SnZn₂Ag₄SiO₈ (P1, #1) by MACE-MPA-0 (machine-learned potential) => V/N 15 Å^3/atom
Pt₆PdTi (C2/m, #12) by PET-OMAD-S (machine-learned potential) => B_0 246 GPa
Ga₅InAg (P4/mmm, #123), +2.4% equibiaxial strain in (110), other strain components zero by HSEsol+SOC => average DOS within approximately ±0.2 eV of the Fermi level 0.252 states/eV per atom, average in-plane stress (σ_xx + σ_yy)/2 (tensile > 0) 2.366 GPa
CsCl-type HfNi by r2SCAN+rVV10 (remark: doubtful: it includes the strain energy of another functional's geometry) => energy relative to the P31m phase 6.700 meV/atom
Cs2VCl5Br (I4mm) by vdW-DF2 (remark: doubtful: the average over energy may be far from the value at the Fermi level itself, and can even change the other way) => average DOS within approximately ±0.2 eV of the Fermi level 0.810 states/eV per atom
CH₇P₇O₄ (Pc, #7) by rev-vdW-DF2 => harmonic average of the effective mass of holes over crystal directions 1.739 m_0
CuPtCo₃ (R3m, #160), at 10 GPa by DFT-PBEsol => average DOS within approximately ±0.2 eV of the Fermi level 0.916 states/eV per atom, spin polarisation of the electronic states near the Fermi level -65.31 %, maximum site-projected spin moment 1.706 μB
Mo₃NbS₂Se₆ (P-6m2, #187) by HSE06+D3(BJ) (remark: doubtful: it includes the strain energy of another functional's geometry) => formation energy -0.8 eV per atom